Computed values

According to r2SCAN+rVV10, Ge9Te2 in P-4m2 has a shear modulus of 26 GPa and a modulus of elasticity of 66 GPa.
According to hybrid DFT (HSE06), triclinic Tc2TlO8 in No. 2 has a calculated band gap of 2.8 eV.